Calculated properties

Task: estimate the r²SCANh result for orthorhombic ordered Mg₀.₂₅Hg₀.₅Zn₀.₂₅Se (Ama2).
Answer: theoretical bandgap energy 1.27 eV

Task: estimate the DFT (r2SCAN) result for InAl2Sb3 (Imm2).
Answer: theoretical bandgap energy 1.27 eV